Computed values

At the PET-MAD-S 1.6 (machine-learned potential) level, Nb₄Cu₃ in P6/mmm shows a volume per atom of 15.3 A^3/atom.